InAlP2 (P-4m2, #115), Si_i by r2SCAN with HSE06 band edges (remark: a lower state may be missing; the guest may have taken a host atom's site; a charge may not be stable; an unsure finite-size correction) => ε(4+/3+) − Ev 0.16 eV, Ec − ε(4+/3+) 2.11 eV
the gas-phase protolysis RuOF4 + HBr → RuOBrF3 + HF by transition-state theory with Eckart tunneling on PW6B95-D3(BJ)//ωB97X-D3(BJ) (remark: the same calculation in ωB97M-V missed its lab check on rates; part of the path wasn't followed, so the barrier may be higher) => log10(k∞/cm³ molecule⁻¹ s⁻¹) at 100 °C -18.8, log10(k∞/cm³ molecule⁻¹ s⁻¹) at 200 °C -17.5, log10(k∞/cm³ molecule⁻¹ s⁻¹) at 300 °C -16.7, log10(k∞/cm³ molecule⁻¹ s⁻¹) at 400 °C -16.1
acetylacetone (enol) adsorbed on hydroxylated monoclinic ZrO2(001), with 7.5 bridging OH per nm², intact molecule, surface coverage 0.93 nm^-2 by r2SCAN+rVV10 (remark: not checked against measurements; at best metastable, as a reacted form is lower in r2SCAN+rVV10) => adsorption energy (negative if bound) -1.12 eV
reaction of AlH2(C2H5) with H2 to form AlH3 and C2H6 in the gas phase by CCSD(T)//ωB97X-D3(BJ) (remark: the same calculation in ωB97M-V missed its lab check on activation energies) => ΔH‡ (298 K, singlet path, vs. separated reactants) 106.0 kJ mol⁻¹